Calculated properties

Compound	Symmetry	Theory	Bulk modulus [GPa]
MgZrCd	P4/nmm	PET-OMat-S (machine-learned potential)	58
MgZrPdAg	F-43m	EAM (force field)	121
NaTlSeS2	Cc	PBEsol	21
Hf4O	Pm-3m	PBEsol	150
MnV3Se8	P-3m1	rVV10	41
LaYCN2O2	P3m1	SevenNet-l3i5 (machine-learned potential)	110
BaInZn2Ge	Imm2	PBEsol	54
BaMgO2	Pnma	PBEsol	95
ordered ZrW0.5Mo1.5	R-3m	PBEsol	210
NaGeP	R3m	PBEsol	43
Rb2AuAgTe2	C2/m	PET-OMAD-S (machine-learned potential)	13
IrIn2	P-62m	PBEsol	124
ordered PtSe0.25S0.75	I-42m	PBEsol	140
Ru4Al3Ga	Im-3m	r2SCAN	225
Zn2SbTe	Amm2	PBEsol	49
Ba2AgO2F	R-3m	PBEsol	51